First-principles data

Compound & Space group & Theory & Remark & Second-harmonic coefficient (d32) [pm/V] & Second-harmonic coefficient (d11) [pm/V] & Second-harmonic coefficient (d13) [pm/V] & Second-harmonic coefficient (d31) [pm/V] & Second-harmonic coefficient (d33) [pm/V] & Second-harmonic coefficient (d12) [pm/V] \\
\hline
In₂Ag₂GeS₆ & Cc, no. 9 & r2SCAN & signs depend on the cell's orientation & 7.18 & 6.02 & -5.91 & 3.60 & -2.07 & 1.90 \\